Calculated properties

Calculations on an isolated N adatom on Zr(0001) with PBEsol yield an adatom–Zr bond length (shortest) at the lowest-barrier diffusion transition state of 2.06 Å, a height above the topmost atom of the clean surface at the saddle point of the lowest-barrier hop of 0.79 Å and a magnitude of the Hirshfeld atomic spin population N↑ − N↓ of the adatom at the easiest hop's saddle point of 0.00 Bohr magnetons.
Calculations on a single F adatom on monolayer 1T-ZrS2 with r²SCAN+rVV10 (remark: may depend on the cell and k-mesh) yield an adatom–Zr bond length (shortest) at the lowest-barrier diffusion transition state of 2.01 Å, a height above the topmost atom of the clean surface at the saddle point of the lowest-barrier hop of 0.71 Å, a net atomic charge from Bader analysis at the saddle of the easiest hop of -0.72 e and a magnitude of the Hirshfeld atomic spin population N↑ − N↓ of the adatom at the easiest hop's saddle point of 0.03 Bohr magnetons.